Simulation summary

Calculations on polar orthorhombic (Pca21) HfO2 with Sc on 12.5% of the cation sites and compensating vacancies on 3.12% of the O sites ((001) film at 0% biaxial strain, one quasi-random Hf28Sc4O62 cell, uniform polarization reversal with oxygen crossing the cation planes, through Pbcm) with r²SCAN+rVV10 yield a V‡ per cation site of 32.61 Å^3 and a calculated energy band gap (at the transition state) of 3.95 eV.